First-principles data

compound, system, theory, result
second transition state in the aqueous cleavage of the Sn-O bond of Sn(CH3)(OH)2-OSn(OH)2CH3 (a cluster model of a tin-oxo resist) by HF with H3O⁺, "3 further explicit waters, etchant at 1 mol/L, its parts already together, a path on which the metal first binds the new group; at this point: Sn-O breaks and H transfer", ωB97M-V/SMD//B3LYP-D4, Sn–O(leaving group) Wiberg bond index 0.09; IAO partial charge of the central Sn 1.90 e; IAO atomic charge on the departing O atom -0.89 e
second intermediate in the aqueous cleavage of the Sn-O bond of Sn(CH3)(OH)2-OSn(OH)2CH3 (a cluster model of a tin-oxo resist) by HF2⁻ with NH4⁺, "3 further explicit waters, etchant at 1 mol/L, its parts already together, a path on which the metal first binds the new group; at this point: with the bond whole and a new group other than water on the metal", ωB97M-V/SMD//B3LYP-D4, Sn–O(leaving group) Wiberg bond index 0.65